Computed values

WSi2 [I4/mmm], V_W–P complex, 7 Si and 1 W around the phosphorus atom; r2SCAN; d_min(P-Si) 2.26 Å; d_min(P-W) 2.67 Å; off-center displacement of P from the vacancy at the nearest ideal W site 0.73 Å
IrSi [Pnma], interstitial P (P_i) diffusion, P displacing Si from its lattice site at rest, top saddle point for migration within (001), 1 Si + 4 Ir neighbours, Si host atoms off their ideal sites; r2SCAN; d_min(P-Si) 2.13 Å; d_min(P-Ir) 2.18 Å; off-center displacement of P from the vacancy at the nearest ideal Si site 0.77 Å